When 2H-SiC (P63mc) (started as wurtzite) is calculated with AM05, the relative total energy (R3m phase taken as zero) is 2.15 meV per atom.